First-principles data

Calculations on FeKMo₂O₈ in P3̄m1 with r2SCAN+U yield a largest atomic moment of 4.05 μB, a magnetisation of 0.00 T and a lead of parallel spins over the best other order of -1 meV per magnetic atom. Calculations on AsCsS₄Zn in I4̄ with r2SCAN+rVV10 yield a density of 3.42 g/cm³ and a cohesive energy of 3.24 eV/atom. With HSE06, we obtain for B₂MgO₆Si in R3̄ a theoretical band gap of 7.9 eV. With HSE06, we obtain for B3 MgS a theoretical band gap of 4.5 eV. With r2SCAN+U, we obtain for AgNiF6 in P-1 an energy of formation of -1.5 eV/atom. Calculations on AlF₄Li in Pnc2 with r²SCAN yield an energy of formation of -3.6 eV/atom. Calculations on Ac2TeI4 in C2/m with r²SCAN yield a density of 6.20 g/cm³, an energy above competing phases of 28 meV/atom and a cohesive energy of 3.89 eV/atom. Calculations on BeEuO₄Si in Cc with PBE yield a density of 4.90 g/cm³, an energy above competing phases of -2 meV/atom and a cohesive energy of 6.12 eV/atom.